We ran r2SCAN on ScRhSe in F-43m, No. 216 and found that its density is 6.81 g cm⁻³, its signed distance to the hull of all other phases (positive above) is 213 meV/atom, its energy of cohesion is 5.17 eV atom⁻¹ and its Fermi-level density of states is 0.01 per eV per atom.